Within r2SCAN, Bi on In's site in bixbyite In2O3 [Ia-3] (on the 24d site with 6 O neighbours at a mean 2.19 Å) is found to have a Bader charge of the Bi atom (defect charge +2) of 2.54 e, a Bader charge of the Bi atom (defect charge +1) of 2.21 e and a Bader charge of the Bi atom (defect charge 0) of 1.97 e.
The reaction O-H* + ZrCp(NMe2)3 → O-Zr(C5H5)(NMe2)2* + HNMe2 (first ligand exchange) on α-cristobalite SiO2(101) with 4.9 single silanols per nm² (1.63 nm² cell) was studied in r2SCAN+rVV10 (remark: not checked against measurements), where its adsorption energy before reaction (negative if bound) equals -1.15 eV, its reaction energy (from the separated reactants to the separated products) equals -1.53 eV, its reaction energy (from the separated reactants to the separated products, at the best site found) equals -1.83 eV, its reaction energy (from the separated reactants to the adsorbed products, before desorption) equals -1.50 eV and its desorption energy of the gaseous product equals -0.03 eV.
gaseous Ta(OH)3 (name: trihydroxotantalum) was studied in ωB97M-V without VV10//ωB97X-D3(BJ), where its dipole moment equals 0.01 D.
Within RPBE on rescaled r2SCAN geometries, the complex of two chlorine atoms replacing two copper atoms in cubic Cu (copper) [Fm-3m, cubic] (108-site supercell, 2.91 Å apart, on lattice sites 2.53 Å apart, sharing 2 host neighbours) (remark: the same calculation in r2SCAN missed its lab check on indium's pairs in Cu and Ag; the interaction reaches far, so further shells and periodic images may matter) is found to have a binding energy (positive if they attract) of 0.550 eV.
Within r2SCAN-D4/SMD//B3LYP-D4, OH⁻-induced cleavage in water of the Si–Ge bond in a Si(OSiH3)3-GeH3 cluster representing SiGe below its native oxide layer (3 further explicit waters, etchant at 1 mol/L, associative path) (remark: this method missed its lab check) is found to have a Gibbs energy of the reactant complex relative to the separated reactants (25 °C) of 34.2 kJ/mol, a Gibbs energy of the first transition state relative to the separated reactants (Si-O forms, 25 °C) of 41.9 kJ/mol, a Gibbs energy of the first intermediate relative to the separated reactants (adduct, 25 °C) of 0.9 kJ/mol, a Gibbs energy of the second transition state relative to the separated reactants (Si-Ge breaks, 25 °C) of 11.0 kJ/mol, a Gibbs energy of the second intermediate relative to the separated reactants (with the bond broken and a new group on the center, 25 °C) of -41.6 kJ/mol and a Gibbs energy of the third transition state relative to the separated reactants (H transfer, 25 °C) of -40.3 kJ/mol.
A Cl atom (bonded to Si of the surface) of reacted HfCl4 (split into Cl3FHf (with F from the slab, on F) and Cl (on Si)) on F-covered Si(100)-p(2×1) with all dimers doubly occupied (one F per dimer Si) (coverage 0.85 per nm²) was studied in PBEsol ΔSCF on r2SCAN+rVV10 geometries (remark: its lab check passed, but had no case like this; other products may be lower), where its core-level Cl 2p3/2 binding energy (from the vacuum level of the adsorbate-free surface, calibrated to one measured line) equals 204.98 eV.
Si on N's site in TaN [P-6m2] (rich limits set by the pure elements or spontaneous vacancies, ignoring other compounds) was studied in optB86b-vdW on r2SCAN geometries (remark: not checked against measurements; may not be converged with the cell's size), where its solution energy (Ta-rich, Si from bulk Si) equals 3.40 eV and its solution energy (N-rich, Si from bulk Si) equals 6.07 eV.
The initial uptake of dichlorobis(cyclopentadienyl)hafnium after the inhibitor acetylacetone (enol) (100 Pa; a layer with a one-molecule gap in each cell wherever it stays) on bare W(110) vs. amorphous Si3N4 (4.3 nm⁻² NH2, 4.3 nm⁻² NH) (precursor at 10 Pa) was studied in transition-state theory on optB88-vdW//r2SCAN+rVV10 (no better than guessing on published processes) (remark: r2SCAN+rVV10 missed its lab check on sticking probabilities; first steps on ideal surfaces, not a film's selectivity; one patch of a glass that a learned potential made; the limits are for a further step that takes 1 s or no time; the reference surface relaxed to a lower form; the slab has a lower form; this approach missed its lab check on selectivity; uptake on W(110) may be too high), where its lower limit of log10 of the uptake rate on W(110) over that on Si3N4 (150 °C) equals 0.0 and its upper limit of log10 of the uptake rate on W(110) over that on Si3N4 (150 °C) equals 25.0.
a layer of C adatoms on RuSi(110) (CsCl structure, mixed Ru+Si termination) (0.97 nm² cell) was studied in r2SCAN+rVV10//rev-vdW-DF2 (remark: not checked against measurements), where its mean formation energy per adsorbate (1.0 per nm², against CH4(g) and H2(g)) equals 2.30 eV and its mean formation energy per adsorbate (4.1 per nm², against CH4(g) and H2(g)) equals 2.52 eV.
Within optB88-vdW//rev-vdW-DF2, the CH2OH adsorbate on molybdenum (110) with ethylbenzene preadsorbed at an areal density of 1.7 nm⁻² (1.75 nm² cell, PhEt: ethylbenzene) (remark: the same calculation in rev-vdW-DF2 missed its lab check on clean surfaces; the search may have missed a lower arrangement of the layer) is found to have a formation energy (against CH4(g), H2O(g) and H2(g)) of 0.61 eV.
Within PBEsol + defect scattering theory, cubic RhSi (rhodium monosilicide) [P213, cubic] (remark: not checked against measurements; this defect holds the excess only above a site fraction of about 1e-04 at 400 °C; only the initial slope, as a whole at.% may add far less) is found to have a residual resistivity per at.% of excess Rh (dilute limit, with Rh on Si's site as the compensating defect) of 727 μΩ cm.
The band of the bend of OH bonded to three Al (the higher in wavenumber of 2 such; 7 modes per cell) on hydroxylated α-Al2O3(0001) surface with 5.1 terminal and 5.1 bridging OH groups per nm² (1.4 nm² cell) was studied in rev-vdW-DF2 (remark: such values missed their lab check in r2SCAN+rVV10), where its harmonic wavenumber (intensity-weighted mean) equals 1054 cm-1.